Simulation summary

At the DFT-LDA level, a (001) film of GdSb (about 9 Å thick, with lutetium in place of the outermost gadolinium) (remark: doubtful) shows a near-Fermi-level density of states (DOS, window half-width ≈ 0.2 eV) of 0.194 states/eV per atom and a spin polarization near the Fermi level of -30.26 %.
At the DFT (PBE) level, the (11-20) face of PbSiGe2 (P3m1, no. 156) (t_film = 6.3 Å) shows a near-Fermi-level density of states (DOS, window half-width ≈ 0.2 eV) of 0.362 states/eV per atom.